First-principles data

## Hf2Zr2C3O (R-3m)
DFT-HSE06 results
enthalpy of formation: -1.5 eV/atom

## BaP2HfO6 (R-3)
DFT-HSE06 results
enthalpy of formation: -2.7 eV/atom